Formula  Case  Functional  Remark  Calculated undoped host band gap [eV]  Calculated doped-supercell band gap (filled to empty bands, sampled k-points) [eV]
As-substituted β-Ga2O3 (C2/m, As on Ga sites, As/(As+Ga) = 8.33 at.%, 3.2×10²¹ cm⁻³)  neutral dopants periodically arranged on Cs sites with 6-fold oxygen coordination, undoped lattice constants from r2SCAN, SOC omitted  LAK on r2SCAN geometries  not checked against measurements  3.246  1.920